First-principles data

Task: estimate the vdW-DF-C09 result for cubic SrTiO3 (+4.5% shear strain between [001] and [110]).
Answer: mh* (harmonic average over directions) 1.206 m_0, strain energy 9.193 meV per atom and τ 5.538 GPa

Q: What does rMS-RPBEl give for CB4Cl6O (space group R3m) (+1.5% shear strain between [0001] and [11-20]) (remark: doubtful)?
A: The mh* (harmonic average over directions) is 4.825 m_0.

Q: What does r2SCAN give for BeCd3TeS3 (space group Amm2)?
A: The mh* (harmonic average over directions) is 0.335 m_0 and the median optical excitation energy is 5.870 eV.

Task: estimate the AK13 result for C14H24Si2 (space group C2/m) (remark: doubtful).
Answer: mh* (harmonic average over directions) 5.883 m_0

Task: estimate the r2SCAN result for CdHgZn2Te4 (space group Cm).
Answer: mh* (harmonic average over directions) 0.168 m_0

Q: What does PBEsol give for MgCd2Zn4Te7 (space group R3m) (at 1 GPa)?
A: The mh* (harmonic average over directions) is 0.242 m_0.

Task: estimate the r2SCAN result for Na2NiO2 (space group Immm).
Answer: mh* (harmonic average over directions) 3.470 m_0

Task: estimate the HLE16 result for Na4Li4HfTiO8 (space group P-1) (remark: doubtful).
Answer: mh* (harmonic average over directions) 1.800 m_0

Task: estimate the mBEEF result for Mg2SeS (space group P-4m2) (remark: doubtful).
Answer: mh* (harmonic average over directions) 0.742 m_0

Q: What does PBEsol give for SrO2 (space group Pnma) (+1.5% biaxial strain in the (010) plane, other dimensions held) (remark: doubtful)?
A: The mh* (harmonic average over directions) is 1.565 m_0 and the strain energy is 3.047 meV per atom.

Task: estimate the r²SCAN+D3(BJ) result for HfS3 (space group P21/m).
Answer: mh* (harmonic average over directions) 0.680 m_0

Q: What does LDA give for VS2H (space group R3m)?
A: The mh* (harmonic average over directions) is 1.990 m_0.

Q: What does PBEsol give for Y3Sc2In2N7 (space group I4/mmm) (remark: doubtful: the gap is so narrow that the bands may be inverted)?
A: The mh* (harmonic average over directions) is 0.373 m_0.

Task: estimate the MS0 result for Li3AcSb2 (space group P-3m1).
Answer: mh* (harmonic average over directions) 0.302 m_0

Q: What does PBEsol give for Mg4SSe2Te (space group Aem2) (remark: doubtful)?
A: The mh* (harmonic average over directions) is 0.666 m_0.

Q: What does r2SCAN give for CsNaPo (space group P4/nmm)?
A: The mh* (harmonic average over directions) is 0.846 m_0 and the median optical excitation energy is 4.733 eV.

Task: estimate the PBEsol result for tetragonal SrZrO3 (space group I4/mcm) (at 3 GPa) (remark: doubtful).
Answer: mh* (harmonic average over directions) 0.797 m_0

Q: What does PBEsol give for Li12As2BiP (space group Imm2) (-3.6% uniaxial strain along [010], other dimensions held) (remark: doubtful)?
A: The mh* (harmonic average over directions) is 0.418 m_0.

Task: estimate the TPSS result for Ca2BiTaO6 (space group Fm-3m).
Answer: mh* (harmonic average over directions) 0.353 m_0

Task: estimate the r2SCAN result for A-type Y2O3 (-1.2% uniaxial strain along [1-100]).
Answer: mh* (harmonic average over directions) 0.943 m_0, strain energy 0.636 meV per atom and stress along the uniaxial loading direction (positive for tension) -1.165 GPa

Q: What does PBEsol give for brookite (TiO2) (+4.5% shear strain between [010] and [001])?
A: The mh* (harmonic average over directions) is 1.537 m_0, the strain energy is 5.788 meV per atom and the τ is 3.841 GPa.
Experimentally, unstrained TiO2 (anatase, I41/amd) has a hole mass of 0.8 m_e.

Task: estimate the AK13 result for akimotoite (MgSiO3) (remark: doubtful).
Answer: mh* (harmonic average over directions) 2.845 m_0

Task: estimate the PBEsol+D3(BJ) result for CH2ClI (space group Pna21).
Answer: mh* (harmonic average over directions) 2.979 m_0

Task: estimate the mBEEF result for C16H6Cl2N4 (space group P21/c) (at 1 GPa) (remark: doubtful: the cell may not be fully relaxed).
Answer: mh* (harmonic average over directions) 2.744 m_0